Simulation summary

We ran r²SCAN on the (101) surface of Ti4FeNi (P4/mmm) (film 11.3 angstroms in thickness) and found that its workfunction is 3.3 eV.
We ran HSEsol on the (001) surface of TaTi2O6 (P42/mnm) (film 13.4 angstroms in thickness) (remark: doubtful: this k-mesh is coarse for a metal) and found that its workfunction is 3.2 eV.
When the (110) surface of Ti5Ni3 (P4/mmm) (film 10.5 angstroms in thickness) is calculated with HISS, the workfunction is 3.9 eV.
When the (101) surface of Nb5Ir4Rh (P4/mmm) (film 5.6 angstroms in thickness) is calculated with GGA-PBEsol, the workfunction is 4.4 eV.
When the (001) surface of Sc5SnBi4 (I4/m) (film 8.9 angstroms in thickness) is calculated with r2SCAN+D3(BJ)+SOC, the workfunction is 4.4 eV.
When the (10-11) surface of AlB2-type ScB2 (P6/mmm) (film 4.3 angstroms in thickness) is calculated with vdW-DF3-opt2, the workfunction is 3.9 eV. In the lab, ScB2 (P6/mmm) shows a work function of 2.8 eV (Richardson value, stabilized emission, A = 4.6 A/cm2/K2, thermionic emission).
When the (11-20) surface of ordered In0.5Ga0.5As (R-3m) (film 3.9 angstroms in thickness) is calculated with r2SCAN+SOC (remark: doubtful), the workfunction is 4.8 eV.
When the (010) surface of Au2Ag7Ga2 (C2/m) (4.0 Å film) is calculated with vdW-DF-C09, the workfunction is 4.2 eV.
When the (110) surface of Y2SbTe (P4/mmm) (12.2 Å film) is calculated with HSE (remark: doubtful), the workfunction is 3.1 eV.
We ran N12 on the (110) surface of TiTaMoCo (F-43m) (film 4.3 angstroms in thickness) and found that its workfunction is 3.9 eV.
When the (100) surface of Sc5GeTe5 (C2/m) (6.0 Å film) is calculated with SG4, the workfunction is 4.0 eV.
When a slab cut parallel to the (010) plane of Ca6Pd5Ag (thickness ≈ 15 Å, indexed as {110} in the underlying cubic cell, La substituted for the outermost Ca) is calculated with HSE, the workfunction is 2.7 eV.